Relaxed structures from a DFT study of the reaction O-TiF3* + H2O → O-TiF2(OH)* + HF (co-reactant's ligand exchange; following O-H* + TiF4 → O-TiF3* + HF; the grafted Ti is bonded to one O and one OH of the surface) on hydroxylated anatase TiO2(001), with 4.7 terminal OH per nm²

They can include metastable forms and reference structures, such as a clean host or a free molecule. Learned potentials proposed many of the starting structures, and made any amorphous part.

A slab (F2H12O79Ti37), relaxed in r2SCAN+rVV10 with the first 63 atoms held:
130
Lattice="11.3252 0 0 0 11.3252 0 0 0 30" pbc="T T F"
H 8.209 0.358 6
H 1.219 0.565 6.51
H 5.074 3.08 6.616
O 7.602 0.597 6.709
H 11.316 2.146 6.725
O 0.296 0.587 6.818
O 3.492 0.589 6.821
H 3.692 1.567 6.768
H 7.426 2.144 6.76
O 11.254 3.138 6.788
O 4.137 3.077 6.883
O 7.269 3.125 6.881
O 0.017 5.879 7.621
O 3.733 5.895 7.627
O 7.56 5.909 7.598
O 11.28 9.149 7.622
O 3.805 9.166 7.598
O 7.571 9.197 7.658
Ti 11.31 4.165 8.206
Ti 3.755 10.856 8.22
Ti 7.536 10.867 8.233
Ti 3.772 4.221 8.28
Ti 7.527 4.213 8.252
Ti 11.322 10.812 8.269
Ti -0.001 7.499 8.414
Ti 3.772 7.538 8.405
Ti 7.549 7.511 8.417
O 9.453 11.131 8.65
O 5.666 11.151 8.643
O 1.91 3.917 8.657
O 9.411 4.004 8.693
O 5.644 4.198 8.778
O 5.663 7.532 8.775
O 9.434 7.519 8.785
O 1.884 7.566 8.78
O 1.871 10.9 8.752
O 3.765 3.738 10.233
O 7.541 3.722 10.218
O 11.323 3.737 10.187
O 7.551 11.246 10.197
O 11.315 11.25 10.237
O 3.781 11.277 10.204
O 3.774 7.502 10.328
O 7.546 7.479 10.333
O 11.324 7.494 10.337
Ti 1.874 3.714 10.639
Ti 9.431 3.734 10.633
Ti 5.655 11.305 10.639
Ti 9.438 11.298 10.65
Ti 5.659 3.75 10.664
Ti 1.887 7.501 10.727
Ti 5.658 7.518 10.728
Ti 9.437 7.51 10.728
Ti 1.89 11.271 10.658
O 1.876 1.839 11.058
O 5.665 1.846 11.06
O 9.434 1.844 11.06
O 1.883 5.615 11.093
O 5.657 5.632 11.125
O 9.435 5.617 11.103
O 1.894 9.389 11.119
O 5.66 9.404 11.093
O 9.427 9.398 11.096
O 5.64 11.296 12.614
O 9.443 11.288 12.612
O 1.879 3.73 12.672
O 5.67 3.729 12.688
O 9.414 3.72 12.691
O 1.87 7.509 12.669
O 5.673 7.52 12.702
O 9.437 7.508 12.696
O 1.886 11.291 12.655
Ti 1.881 9.414 13.038
Ti 5.658 9.415 13.026
Ti 9.447 9.4 13.027
Ti 5.645 1.841 13.079
Ti 9.436 1.825 13.108
Ti 1.878 1.866 13.092
Ti 1.875 5.618 13.104
Ti 5.682 5.594 13.125
Ti 9.422 5.575 13.137
O 0 9.408 13.434
O 3.771 9.395 13.424
O 7.551 9.455 13.407
O 3.757 1.837 13.522
O 11.32 1.838 13.52
O 3.786 5.626 13.534
O 7.535 1.827 13.552
O 7.546 5.647 13.576
O 11.313 5.599 13.567
O 9.444 1.421 15.013
O 5.642 1.56 14.997
O 1.901 6.05 14.992
O 1.89 9.375 14.99
O 5.662 9.499 14.969
O 9.437 9.468 14.978
O 1.873 1.681 15.071
O 5.653 5.74 15.129
O 9.431 5.838 15.124
Ti 3.775 9.405 15.338
Ti 7.553 9.5 15.308
Ti 0 9.408 15.362
Ti 3.74 1.403 15.503
Ti 11.302 1.383 15.491
Ti 7.491 1.537 15.513
Ti 0.013 6.096 15.528
Ti 3.781 6.078 15.478
Ti 7.557 6.085 15.587
F 8.189 3.346 15.948
O 7.523 7.808 16.008
O 3.849 7.758 16.11
O 3.737 11.051 16.124
O 7.559 11.16 16.082
O 11.284 7.788 16.164
O 0.049 11.042 16.161
O 11.217 2.531 16.889
H 0.221 4.05 16.918
O 3.423 4.928 16.879
O 0.315 5.047 16.928
O 3.969 2.409 16.974
H 3.797 3.395 17.012
H 2.492 4.968 17.165
O 6.657 2.15 17.297
O 7.447 5.361 17.255
H 5.673 2.102 17.377
H 10.448 2.643 17.506
Ti 7.58 3.709 17.92
O 9.258 3.212 18.493
H 9.466 3.153 19.431
F 6.693 3.843 19.438

A slab (F2H12O79Ti37), relaxed in r2SCAN+rVV10 with the first 63 atoms held:
130
Lattice="11.3252 0 0 0 11.3252 0 0 0 30" pbc="T T F"
H 8.209 0.358 6
H 1.219 0.565 6.51
H 5.074 3.08 6.616
O 7.602 0.597 6.709
H 11.316 2.146 6.725
O 0.296 0.587 6.818
O 3.492 0.589 6.821
H 3.692 1.567 6.768
H 7.426 2.144 6.76
O 11.254 3.138 6.788
O 4.137 3.077 6.883
O 7.269 3.125 6.881
O 0.017 5.879 7.621
O 3.733 5.895 7.627
O 7.56 5.909 7.598
O 11.28 9.149 7.622
O 3.805 9.166 7.598
O 7.571 9.197 7.658
Ti 11.31 4.165 8.206
Ti 3.755 10.856 8.22
Ti 7.536 10.867 8.233
Ti 3.772 4.221 8.28
Ti 7.527 4.213 8.252
Ti 11.322 10.812 8.269
Ti -0.001 7.499 8.414
Ti 3.772 7.538 8.405
Ti 7.549 7.511 8.417
O 9.453 11.131 8.65
O 5.666 11.151 8.643
O 1.91 3.917 8.657
O 9.411 4.004 8.693
O 5.644 4.198 8.778
O 5.663 7.532 8.775
O 9.434 7.519 8.785
O 1.884 7.566 8.78
O 1.871 10.9 8.752
O 3.765 3.738 10.233
O 7.541 3.722 10.218
O 11.323 3.737 10.187
O 7.551 11.246 10.197
O 11.315 11.25 10.237
O 3.781 11.277 10.204
O 3.774 7.502 10.328
O 7.546 7.479 10.333
O 11.324 7.494 10.337
Ti 1.874 3.714 10.639
Ti 9.431 3.734 10.633
Ti 5.655 11.305 10.639
Ti 9.438 11.298 10.65
Ti 5.659 3.75 10.664
Ti 1.887 7.501 10.727
Ti 5.658 7.518 10.728
Ti 9.437 7.51 10.728
Ti 1.89 11.271 10.658
O 1.876 1.839 11.058
O 5.665 1.846 11.06
O 9.434 1.844 11.06
O 1.883 5.615 11.093
O 5.657 5.632 11.125
O 9.435 5.617 11.103
O 1.894 9.389 11.119
O 5.66 9.404 11.093
O 9.427 9.398 11.096
O 5.641 11.286 12.598
O 9.437 11.297 12.637
O 1.869 3.723 12.672
O 5.668 3.722 12.693
O 9.432 3.725 12.679
O 1.888 7.511 12.674
O 5.66 7.517 12.702
O 9.432 7.509 12.688
O 1.884 11.296 12.656
Ti 1.882 9.414 13.041
Ti 5.652 9.409 13.03
Ti 9.436 9.415 13.028
Ti 5.647 1.825 13.073
Ti 1.875 1.862 13.104
Ti 9.429 1.865 13.097
Ti 1.883 5.613 13.104
Ti 5.673 5.587 13.125
Ti 9.439 5.601 13.127
O 3.769 9.419 13.436
O 7.543 9.424 13.417
O 11.321 9.399 13.426
O 3.758 1.85 13.526
O 7.546 1.814 13.508
O 11.309 1.815 13.545
O 0 5.607 13.547
O 3.787 5.619 13.538
O 7.546 5.624 13.567
O 5.664 1.381 14.952
O 1.903 6.008 15.004
O 1.88 9.408 14.992
O 9.431 9.408 14.97
O 5.66 9.476 14.979
O 1.881 1.702 15.093
O 9.395 1.701 15.094
O 5.652 5.755 15.131
O 9.447 5.851 15.077
Ti 7.544 9.409 15.331
Ti 3.77 9.429 15.356
Ti 11.317 9.41 15.35
Ti 0 1.435 15.519
Ti 3.784 1.411 15.496
Ti 7.532 1.387 15.466
Ti 0.016 6.095 15.526
Ti 3.781 6.088 15.493
Ti 7.564 6.049 15.557
O 3.819 7.768 16.11
O 7.518 7.761 16.088
O 7.604 11.058 16.123
O 11.293 11.078 16.11
O 11.304 7.792 16.153
O 3.723 11.057 16.157
O 4.146 2.516 16.841
O 7.034 2.513 16.875
O 0.235 5.045 16.929
O 3.465 4.977 16.932
H 6.052 2.518 16.978
O 11.228 2.524 16.96
H 3.903 3.481 16.969
H 0.156 4.043 16.966
O 7.676 5.091 17.051
H 2.559 5.011 17.28
H 10.399 2.511 17.534
Ti 7.702 3.886 18.404
O 9.158 2.697 18.515
F 6.115 3.5 19.094
H 9.632 2.813 19.348
F 8.309 4.882 19.737
